First-principles data

When PbNi2SnO6 (space group R3) is calculated with r2SCANh, the r²SCANh bandgap Eg is 1.29 eV and the Eg,dir − Eg (r2SCANh) is 0.10 eV.
When Li2NiMn2AlO8 (space group C2/m) is calculated with r2SCANh, the r²SCANh bandgap Eg is 1.56 eV and the Eg,dir − Eg (r2SCANh) is 0.27 eV.